DFT results

Q: What does RPBE//rev-vdW-DF2 give for the reaction 3 MoO2Br2(g) + 4 H2(g) → Mo(s) + 2 MoOBr3(g) + 4 H2O(g) (remark: this method missed its lab check, putting depositions too far uphill)?
A: The electronic contribution to the reaction energy is 0.80 eV, the thermodynamic driving force as ΔG of reaction at 200 °C, each gas at 1 bar is 1.63 eV, the thermodynamic driving force as ΔG of reaction at 300 °C, each gas at 1 bar is 1.66 eV and the thermodynamic driving force as ΔG of reaction at 400 °C, each gas at 1 bar is 1.69 eV.

Q: What does transition-state theory on r2SCAN+rVV10 give for the reaction SiH3(NiPr2) → SiH3* + NiPr2* (SiH3(NiPr2) = (diisopropylamino)silane) at a full inhibitor layer of butanethiol (bound by BuSH → C4H9* + S* + ½ H2; 2.7 per nm²) on clean W(110) (1.48 nm² cell, gas at 10 Pa) (remark: not checked against measurements; an unconfirmed saddle; the inhibitors move aside, over an unknown barrier; with estimated vibrations)?
A: The log10 of the forward prefactor in s⁻¹ at 250 °C, with the adsorbed state as the initial state is 13.1 and the log10 of the rate constant from the adsorbed state in s⁻¹ at 250 °C is -4.6.

Q: What does transition-state theory on HSE06-D3(BJ)//r2SCAN+rVV10 give for the reaction O-H* + hexyne → O-(hexyne·H)* (hexyne = 3-hexyne) on SiOCH model surface of methylated a-SiO2 (2.8 Si-CH3/nm², 1.4 OH/nm²) (1.45 nm² cell, gas at 10 Pa) (remark: r2SCAN+rVV10 missed its lab check on sticking probabilities; one patch of a glass that a learned potential made; the slab may have a lower form)?
A: The log10 of the net rate per site in s⁻¹ at 150 °C, for this reaction in the absence of competing ones is -16.2, the log10 of the net rate per site in s⁻¹ at 250 °C, for this reaction in the absence of competing ones is -13.3, the log10 of the net rate per site in s⁻¹ at 350 °C, for this reaction in the absence of competing ones is -11.3 and the log10 of the net rate per site in s⁻¹ at 450 °C, for this reaction in the absence of competing ones is -9.8.

Q: What does HSE06 on r2SCAN+rVV10 geometries give for polar orthorhombic (Pca21) Hf0.5Zr0.5O2 with Sc on 6.25% of the cation sites, compensating vacancies on 1.56% of the O sites and uncompensated vacancies on 3.12% of the O sites (stress-free, one quasi-random Hf15Zr15Sc2O61 cell) (remark: not checked against measurements)?
A: The computed band gap (counting any defect levels) is 2.07 eV.

Task: estimate the rev-vdW-DF2 result for MeCpH adsorbed on Si-terminated PtSi(011) (axes b < a < c) (MeCpH: 1-methylcyclopentadiene) (remark: this method missed its lab check).
Answer: adsorbate binding energy (negative = attractive) -2.18 eV and formation energy relative to CH4(g) and H2(g) 4.29 eV

Q: What does ωB97M-V//PBE0-D3(BJ) give for the gas-phase reaction SiH3(NMe2) → SiH2(NMe2) + H?
A: The bond-breaking enthalpy at 298 K is 374.4 kJ mol⁻¹, the G(products) − G(reactants) at 298 K and 1 bar is 340 kJ mol⁻¹, the G(products) − G(reactants) at 500 K and 1 bar is 316 kJ mol⁻¹ and the G(products) − G(reactants) at 700 K and 1 bar is 290 kJ mol⁻¹.

Q: What does DD-r2SCAN give for the (H_i + C_O) complex in monoclinic HfO2 in P2_1/c (on the O site with 3 Hf neighbours at a mean 2.08 Å, net spin 0 μB at charge +3 and 1 μB at charge +2, in a metastable form at charge +3) (remark: it has rearranged away from the named sites; one charge is never the lowest (negative U); such values missed their lab check)?
A: The vertical photoionization energy for electron emission from charge state +2 is 6.05 eV.

Q: What does B2GP-PLYP-D3(BJ)//ωB97X-D3(BJ) give for the loss of O⁻ from SiOClBr on gas-phase electron attachment to leave neutral SiClBr (remark: not checked against measurements)?
A: The 0 K thermochemical threshold energy is 4.09 eV.